Calculations on MgHg3Se2Te2 (space group P3m1) with B3LYP yield a calculated energy band gap of 0.32 eV.

Calculations on Ir3Mg4 (space group R-3m) (on the lattice of Ir3In4) with MGGAC yield a calculated energy band gap of 0.00 eV.

With LDA, we obtain for ordered SnS1.5Te0.5 (space group P3m1) (+1.5% uniaxial strain along [1-100]) a calculated energy band gap of 0.00 eV.

With GGA-PBEsol, we obtain for NaBa2Fe2N3 (space group C2/c) (remark: doubtful: the gap is so narrow that the bands may be crossed or inverted) a calculated energy band gap of 0.10 eV.

With r²SCAN, we obtain for MoBiF6 (space group R-3) a calculated energy band gap of 2.24 eV.

With GGA-PBEsol, we obtain for YNiAl2 (space group Cmcm) a calculated energy band gap of 0.00 eV.

With BEEF-vdW, we obtain for BaZn2Bi2 (space group I4/mmm) (+0.5% uniaxial strain along [110]) a calculated energy band gap of 0.00 eV.

With GGA-PBEsol, we obtain for Cd3S2Se (space group P-4m2) a calculated energy band gap of 0.73 eV.

With r²SCAN+SOC, we obtain for BaLa2Ir (space group R-3m) (+0.5% biaxial strain in the (0001) plane) a calculated energy band gap of 0.00 eV.

With r²SCAN, we obtain for Sr3MoO6 (space group C2/m) (-2.25% uniaxial strain along [010], other dimensions held) a calculated energy band gap of 2.59 eV.

With HSE06, we obtain for Mg3PtAu2 (space group P4/mmm) a calculated energy band gap of 0.00 eV.

Calculations on SrGeBr6 (space group Fm-3m) with r²SCAN yield a calculated energy band gap of 0.63 eV.